Simulation summary

1. orthorhombic ordered PtGe0.25Si0.75 (Pmc2_1, No. 26), -2% uniaxial strain along [010]: PET-OMAD-S (machine-learned potential) elastic strain energy 3.596 meV/atom, stress along the uniaxial loading direction (positive for tension) -3.730 GPa
2. monoclinic Al4Ni3 (C2/m, No. 12), +1% uniaxial strain along [001]: PW91 density of electronic states g(E) within roughly 0.2 eV on either side of the Fermi level 0.500 states/eV per atom